formula & space group & method & atomic volume [A^3/atom] \\
\hline
Sr$_{4}$CoFeN$_{4}$ & C2/m & r²SCAN & 19.7 \\
IrWO5 & Pmmm & r2SCAN+rVV10 & 12.1 \\
CaRuSiSe$_{5}$ & P1 & r²SCAN & 24.5 \\
Sb$_{2}$SiSe$_{5}$ & P$\bar{1}$ & r2SCAN+rVV10 & 27.8 \\
Ba3Ir5O15 & P4/mbm & r²SCAN & 12.9 \\
Cs4ON10 & C2 & r2SCAN+rVV10 & 21.4 \\
As$_{4}$Te$_{4}$ & P2$_{1}$/c & r²SCAN & 32.6 \\
Sn$_{2}$O$_{4}$Se & P$\bar{3}$m1 & r2SCAN+rVV10 & 16.2 \\
HfRhAs & Pnma & r²SCAN & 16.2 \\
BiCuVO$_{6}$ & P$\bar{1}$ & r2SCAN+rVV10 & 11.8 \\
ScSi3N5 & P21/m & r²SCAN & 11.7 \\
Co$_{2}$NiAs & Cmcm & r²SCAN & 12.0 \\
HfFe$_{3}$Ag$_{2}$As$_{4}$ & P2$_{1}$/m & r2SCAN+rVV10 & 16.7 \\
Pd$_{3}$Au$_{8}$ & C2/m & r²SCAN & 16.8 \\
Co$_{8}$Sn & I4/mmm & r²SCAN & 11.8 \\
BaFeTaO$_{5}$ & P$\bar{1}$ & r2SCAN+U & 13.7 \\
NbO(SeO$_{3}$)F & P2$_{1}$2$_{1}$2$_{1}$ & r2SCAN+rVV10 & 14.6 \\
FeSeF7 & P21 & r2SCAN+U+rVV10 & 14.0 \\
LiBiS$_{2}$ & Pnnm & r2SCAN+rVV10 & 21.6 \\
CuGa3O6 & P21/m & r²SCAN & 10.4 \\
CuAsSe$_{2}$ & P3m1 & r2SCAN+rVV10 & 20.8 \\
InTi3N3 & P4/mmm & r²SCAN & 11.9 \\
LaCu$_{2}$MnFeTc$_{3}$O$_{12}$ & P1 & r2SCAN+U+rVV10 & 10.8 \\
Ti$_{4}$CoIr & C2/m & r²SCAN & 14.9 \\
Li2FeO3 & C2/c & r2SCAN+U & 8.3 \\
Ba$_{2}$Ru$_{2}$ZnSb$_{4}$ & P$\bar{4}$2$_{1}$m & r²SCAN & 28.9 \\
Co$_{8}$TeO$_{10}$ & I$\bar{4}$m2 & r2SCAN+U+rVV10 & 12.5 \\
Ca$_{3}$RuInP$_{4}$ & C2/m & r²SCAN & 22.1 \\
Sn$_{3}$Ge & Pmma & r²SCAN & 32.1 \\
B$_{2}$CO & Amm2 & r²SCAN & 7.2 \\
Cs5Ca10Br2Cl2F21 & C2 & r²SCAN & 18.7 \\
Cr$_{2}$CoGa & P2$_{1}$/m & r²SCAN & 12.6 \\